Calculated properties

Q: What does binary-encounter-Bethe (BEB) theory on Hartree-Fock orbitals with an ωB97M-V threshold give for gaseous Hf(OMe)4(NMe3) (name: tetramethoxo(trimethylamine)hafnium) (remark: not checked against measurements)?
A: The total electron-impact ionization cross section Q_ion(10 eV) is 0.244 Å², the total electron-impact ionization cross section Q_ion(12 eV) is 1.07 Å², the total electron-impact ionization cross section Q_ion(15 eV) is 3.47 Å², the total electron-impact ionization cross section Q_ion(20 eV) is 9.72 Å², the total electron-impact ionization cross section Q_ion(30 eV) is 20.0 Å² and the total electron-impact ionization cross section Q_ion(50 eV) is 29.2 Å².